formula & system & theory & remark & transition level above valence band of 4H-SiC (+1/0) [eV] \\
\hline
near-interface H-decorated P_Si defect in the polar-face SiO$_2$/4H-SiC stack & 0.8 Å deep in 4H-SiC, interface 1, Si-face (0001) 4H-SiC/SiO$_2$ & HISS & one site in one model; its depth differs with its charge; the same calculation in HSE06 missed its lab check & 3.19 \\